{"compound": "ordered Sc0.5In0.25Al0.25N", "space_group": "Pm, no. 6", "method": "r2SCAN", "minimum first-shell distance around In [angstrom]": 2.160, "distance from In to its farthest first-shell neighbor [angstrom]": 2.213}
{"compound": "wolframite-type indium tantalate", "method": "r2SCAN", "minimum first-shell distance around In [angstrom]": 2.128, "distance from In to its farthest first-shell neighbor [angstrom]": 2.231}
{"compound": "Al4GaInP2As4", "space_group": "Cm, no. 8", "method": "r2SCAN", "minimum first-shell distance around In [angstrom]": 2.546, "distance from In to its farthest first-shell neighbor [angstrom]": 2.612}
{"compound": "In4BAs2PSb2", "space_group": "Cm, no. 8", "method": "r2SCAN", "minimum first-shell distance around In [angstrom]": 2.551, "distance from In to its farthest first-shell neighbor [angstrom]": 2.840}
{"compound": "ordered Cs0.5K0.5InO", "space_group": "Cm, no. 8", "method": "HSE06", "minimum first-shell distance around In [angstrom]": 2.183, "distance from In to its farthest first-shell neighbor [angstrom]": 2.308}
{"compound": "In3Se2S2", "space_group": "C2/m, no. 12", "method": "r2SCAN", "minimum first-shell distance around In [angstrom]": 2.662, "distance from In to its farthest first-shell neighbor [angstrom]": 2.827}
{"compound": "ordered InP0.6As0.2Sb0.2", "space_group": "Cm, no. 8", "method": "r2SCAN", "minimum first-shell distance around In [angstrom]": 2.561, "distance from In to its farthest first-shell neighbor [angstrom]": 2.806}
{"compound": "In4N3As", "space_group": "P3m1", "system": "-1.2% uniaxial strain along [0001]", "method": "r2SCAN", "remark": "doubtful: the k-mesh, or the interpolation on it, may be too coarse", "minimum first-shell distance around In [angstrom]": 2.147, "distance from In to its farthest first-shell neighbor [angstrom]": 2.221}